GaAsSb (31.25% Sb)/Al₀.₂₅Ga₀.₇₅As₀.₆₂₅Sb₀.₃₇₅ heterojunction on a (001) GaAs substrate by HSE06 + SOC → conduction band offset ΔE_c (positive if lower in GaAs₀.₆₈₇₅Sb₀.₃₁₂₅) 0.227 eV, valence band offset ΔE_v (positive if lower in Al₀.₂₅Ga₀.₇₅As₀.₆₂₅Sb₀.₃₇₅) 0.0446 eV, calculated band gap of GaAs₀.₆₈₇₅Sb₀.₃₁₂₅ 0.909 eV, calculated band gap of Al₀.₂₅Ga₀.₇₅As₀.₆₂₅Sb₀.₃₇₅ 1.18 eV